First-principles data

When a slab model of the tetragonal HfO2 (101) surface (P42/nmc, free-standing, 6 cation layers) (indexed on a 3.6 × 3.6 × 5.2 Å cell, 1×2 cell, bare, doped with 2 La for Hf and 1 O vacancy per 89 Å² cell, dopants in the outermost cation layer) is calculated with one-shot HSE06 on r2SCAN+rVV10 orbitals and geometries (remark: the same calculation in r2SCAN+rVV10 missed its lab check; the doped film is only metastable; the doped film is only metastable with the dopants in the middle), the energy of segregation from the slab's innermost layers (negative when energetically favourable) is -1.787 eV per La. When an unsupported (-111) nanosheet comprising 6 cationic layers of m-ZrO2 (P21/c) (La-doped in the first subsurface cation layer, 2 La on Zr sites and 1 oxygen vacancy per 44 Å², unpassivated) is calculated with r2SCAN+rVV10 (remark: this method missed its lab check), the energy of segregation from the slab's innermost layers (negative when energetically favourable) is -0.267 eV per La. When an isolated slab with 6 metal-atom layers built from bulk ferroelectric Pca21 Hf0.5Zr0.5O2 in the (001) orientation (polar axis c, Hf and Zr in alternate planes, 1×2 cell, with 2 × (OH⁻ added on the positive face and H⁺ added on the negative face), doped with 2 La for Hf and 1 O vacancy per 53 Å² cell, dopants in the outermost cation layer at the polarization's positive face) is calculated with r2SCAN on r2SCAN+rVV10 geometries (remark: the same calculation in r2SCAN+rVV10 missed its lab check; includes a lasting rearrangement of the host; the doped film is only metastable with the dopants in the middle), the energy of segregation from the slab's innermost layers (negative when energetically favourable) is -1.166 eV per La.